DFT results

r2SCAN meta-GGA predicts that Ca6TiO8 (Fm-3m) (T/K = 600) has a lattice thermal conductivity of 4.0 W/(m K), an isotopically pure lattice thermal conductivity of 4.0 W/(m K), a lattice thermal conductivity in 100 nm grains of 3.1 W/(m K), a lattice thermal diffusivity of 1.4 mm²/s, an isochoric heat capacity of 2.82 MJ/(m³ K) and a heat capacity weighted anharmonic linewidth percent of frequency of 5.0. r²SCAN+U gives NaCrGe2O6 (C2/c) (at 300 K) a lattice thermal conductivity (a) of 3.9 W/(m K), a lattice thermal conductivity (b) of 4.1 W/(m K) and a lattice thermal conductivity (c) of 5.8 W/(m K). r²SCAN+U gives TiVO3 (R3c) (T/K = 300) a lattice thermal conductivity of 15 W/(m K), an isotopically pure lattice thermal conductivity of 15 W/(m K), a lattice thermal conductivity in 100 nm grains of 9.6 W/(m K), a lattice thermal diffusivity of 4.9 mm²/s, an isochoric heat capacity of 3.03 MJ/(m³ K) and a heat capacity weighted anharmonic linewidth percent of frequency of 1.3. r2SCAN meta-GGA gives ZnIn2GeN4 (I-42m) (at 600 K) a lattice thermal conductivity of 17 W/(m K), an isotopically pure lattice thermal conductivity of 17 W/(m K), a lattice thermal conductivity in 100 nm grains of 8.9 W/(m K), a lattice thermal diffusivity of 6.0 mm²/s, an isochoric heat capacity of 2.85 MJ/(m³ K) and a heat capacity weighted anharmonic linewidth percent of frequency of 1.7. r2SCAN meta-GGA gives Ho2SiO4Se (Pbcm) (T/K = 300) a lattice thermal conductivity (a) of 2.4 W/(m K), a lattice thermal conductivity (b) of 3.9 W/(m K) and a lattice thermal conductivity (c) of 2.2 W/(m K). r²SCAN+rVV10 predicts that ZnIn2SnSb4 (I-42m) (at 600 K) has a lattice thermal conductivity (a) of 4.7 W/(m K), a lattice thermal conductivity (b) of 4.7 W/(m K) and a lattice thermal conductivity (c) of 4.5 W/(m K). r2SCAN meta-GGA gives AlSiP3 (Pnma) (T/K = 600) a lattice thermal conductivity (a) of 6.1 W/(m K), a lattice thermal conductivity (b) of 5.0 W/(m K) and a lattice thermal conductivity (c) of 4.9 W/(m K). r²SCAN+rVV10 gives RbNdTe2 (R-3m) (at 300 K) a lattice thermal conductivity of 2.6 W/(m K), an isotopically pure lattice thermal conductivity of 2.6 W/(m K), a lattice thermal conductivity in 100 nm grains of 2.1 W/(m K), a lattice thermal diffusivity of 2.5 mm²/s, an isochoric heat capacity of 1.05 MJ/(m³ K) and a heat capacity weighted anharmonic linewidth percent of frequency of 1.5. r2SCAN meta-GGA gives Ga2SiSe (I-42d) (at 300 K) a lattice thermal conductivity (a) of 12 W/(m K), a lattice thermal conductivity (b) of 12 W/(m K) and a lattice thermal conductivity (c) of 11 W/(m K). r2SCAN meta-GGA gives MgMnSc4S8 (R3m) (T/K = 300) a lattice thermal conductivity (a) of 4.8 W/(m K), a lattice thermal conductivity (b) of 4.8 W/(m K) and a lattice thermal conductivity (c) of 4.1 W/(m K). r2SCAN meta-GGA predicts that ZnPdGaO4 (C2/m) (T/K = 300) has a lattice thermal conductivity (a) of 9.3 W/(m K), a lattice thermal conductivity (b) of 8.5 W/(m K) and a lattice thermal conductivity (c) of 8.5 W/(m K). r2SCAN meta-GGA predicts that SrAl2Si2O8 (C2/c) (T/K = 600) has a lattice thermal conductivity (a) of 1.5 W/(m K), a lattice thermal conductivity (b) of 1.3 W/(m K) and a lattice thermal conductivity (c) of 1.4 W/(m K). r2SCAN meta-GGA gives CuAu2F8 (P2_1/c) (T/K = 300) a lattice thermal conductivity (a) of 3.0 W/(m K), a lattice thermal conductivity (b) of 1.7 W/(m K) and a lattice thermal conductivity (c) of 1.9 W/(m K). r2SCAN meta-GGA predicts that MgSnTeO6 (P-31c) (T/K = 600) has a lattice thermal conductivity of 9.5 W/(m K), an isotopically pure lattice thermal conductivity of 9.6 W/(m K), a lattice thermal conductivity in 100 nm grains of 6.5 W/(m K), a lattice thermal diffusivity of 2.8 mm²/s, an isochoric heat capacity of 3.41 MJ/(m³ K) and a heat capacity weighted anharmonic linewidth percent of frequency of 1.7. r²SCAN+U predicts that Cu2Mn3O8 (C2/m) (T/K = 300) has a lattice thermal conductivity (a) of 10 W/(m K), a lattice thermal conductivity (b) of 16 W/(m K) and a lattice thermal conductivity (c) of 16 W/(m K). r²SCAN+rVV10 predicts that cinnabar (HgS) (P3221) (at 300 K) has a lattice thermal conductivity (a) of 1.0 W/(m K), a lattice thermal conductivity (b) of 1.0 W/(m K) and a lattice thermal conductivity (c) of 1.6 W/(m K). r2SCAN meta-GGA gives scheelite LuVO4 (T/K = 300) a lattice thermal conductivity of 6.3 W/(m K), an isotopically pure lattice thermal conductivity of 6.3 W/(m K), a lattice thermal conductivity in 100 nm grains of 4.3 W/(m K), a lattice thermal diffusivity of 2.3 mm²/s, an isochoric heat capacity of 2.71 MJ/(m³ K) and a heat capacity weighted anharmonic linewidth percent of frequency of 1.8. When LuVO4 (I41/amd) is measured, the thermal conductivity is 7.5 W/(m K) (single crystal, along a, undoped, approximate literature average). r²SCAN+U gives Ca4Mn2O7 (Cmce) (T/K = 300) a lattice thermal conductivity (a) of 3.4 W/(m K), a lattice thermal conductivity (b) of 2.5 W/(m K) and a lattice thermal conductivity (c) of 3.5 W/(m K). r²SCAN+rVV10 gives GaSiPS (P3m1) (T/K = 300) a lattice thermal conductivity (a) of 60 W/(m K), a lattice thermal conductivity (b) of 60 W/(m K) and a lattice thermal conductivity (c) of 2.9 W/(m K). r²SCAN+rVV10 gives CaLaAsSe (R3m) (T/K = 600) a lattice thermal conductivity (a) of 3.6 W/(m K), a lattice thermal conductivity (b) of 3.6 W/(m K) and a lattice thermal conductivity (c) of 2.3 W/(m K). r2SCAN meta-GGA gives Zr2FePtSb2 (I-42d) (T/K = 600) a lattice thermal conductivity (a) of 4.8 W/(m K), a lattice thermal conductivity (b) of 4.8 W/(m K) and a lattice thermal conductivity (c) of 4.6 W/(m K). r²SCAN+U predicts that FeV(PO4)2F2 (P-1) (T/K = 300) has a lattice thermal conductivity (a) of 6.7 W/(m K), a lattice thermal conductivity (b) of 5.5 W/(m K) and a lattice thermal conductivity (c) of 7.0 W/(m K). r²SCAN+rVV10 gives AgScSnSe4 (Imma) (T/K = 300) a lattice thermal conductivity of 1.8 W/(m K), an isotopically pure lattice thermal conductivity of 1.9 W/(m K), a lattice thermal conductivity in 100 nm grains of 1.2 W/(m K), a lattice thermal diffusivity of 1.2 mm²/s, an isochoric heat capacity of 1.57 MJ/(m³ K) and a heat capacity weighted anharmonic linewidth percent of frequency of 3.4. r²SCAN+rVV10 predicts that SrMg2Sb2 (P-3m1) (T/K = 300) has a lattice thermal conductivity (a) of 8.3 W/(m K), a lattice thermal conductivity (b) of 8.3 W/(m K) and a lattice thermal conductivity (c) of 7.8 W/(m K).